α-cristobalite SiO2(101) with a surface Si-H density of 4.9 nm⁻², reaction Si-H* + HfCl4 → Si-Cl* + HfHCl3, 1.63 nm² cell, gas at 10 Pa by transition-state theory on ωB97M-V//r²SCAN+rVV10 (remark: r2SCAN+rVV10 missed its lab check on sticking probabilities) -> log10 of the net rate per site in s⁻¹, ignoring competing reactions (150 °C) -8.4, log10 of the net rate per site in s⁻¹, ignoring competing reactions (250 °C) -6.9, log10 of the net rate per site in s⁻¹, ignoring competing reactions (350 °C) -5.9, log10 of the net rate per site in s⁻¹, ignoring competing reactions (450 °C) -5.1
amorphous Si3N4 with 4.3 NH2 and 4.3 NH per nm², reaction [C4H11O3Si]* + Ru(tmm)(CO)3 → [C4H11O3Si]Ru(tmm)(CO)2* + CO (Ru(tmm)(CO)3 = tricarbonyl(trimethylenemethane)ruthenium) at a full inhibitor layer of butyltrihydroxysilane (bound by Si(nBu)(OH)3 + NH2* → SiC4H11O3* + NH3; 3.4 per nm²), 1.16 nm² cell, gas at 10 Pa by transition-state theory on ωB97M-V//r²SCAN+rVV10 (remark: not checked against measurements; its edge-sharing tetrahedra may be unusually reactive; one patch of a glass that a learned potential made; the slab has a lower form; with estimated vibrations) -> log10 of the net rate per site in s⁻¹, ignoring competing reactions (150 °C) -17.7, log10 of the net rate per site in s⁻¹, ignoring competing reactions (250 °C) -14.4, log10 of the net rate per site in s⁻¹, ignoring competing reactions (350 °C) -12.1
amorphous Al2O3 with 7.2 OH per nm², reaction [C2H3O2]* + Mo(PhEt)2 → [C2H3O2]Mo(PhEt)* + PhEt (Mo(PhEt)2 = bis(ethylbenzene)molybdenum) at a full inhibitor layer of acetic acid (bound by AcOH + OH* → C2H3O2* + H2O; 5.4 per nm²), less one molecule per cell,, 1.11 nm² cell, gas at 10 Pa by transition-state theory on optB88-vdW//r²SCAN+rVV10 (remark: not checked against measurements; a higher saddle may lie on the way; an unconfirmed saddle; one patch of a glass that a learned potential made; the reference layer relaxed to a lower form; the slab has a lower form; with estimated vibrations) -> log10 of the net rate per site in s⁻¹, ignoring competing reactions (150 °C) -9.1, log10 of the net rate per site in s⁻¹, ignoring competing reactions (250 °C) -7.3, log10 of the net rate per site in s⁻¹, ignoring competing reactions (350 °C) -6.1
amorphous HfO2 with 6.7 OH/nm², reaction O-H* + Hf(MeCp)2Me2 → O-Hf(MeCp)2Me* + CH4 (Hf(MeCp)2Me2 = dimethylbis(methylcyclopentadienyl)hafnium) at a full inhibitor layer of (dimethylamino)trimethylsilane (bound by SiMe3(NMe2) + H* → SiC3H9* + C2H7N; 2.5 per nm²), 1.19 nm² cell, gas at 10 Pa by transition-state theory on optB88-vdW//r²SCAN+rVV10 (remark: not checked against measurements; a surface atom is drawn up, over an unknown barrier; an unconfirmed saddle; one patch of a glass that a learned potential made; with estimated vibrations) -> log10 of the net rate per site in s⁻¹, ignoring competing reactions (150 °C) -18.1, log10 of the net rate per site in s⁻¹, ignoring competing reactions (250 °C) -15.3, log10 of the net rate per site in s⁻¹, ignoring competing reactions (350 °C) -13.3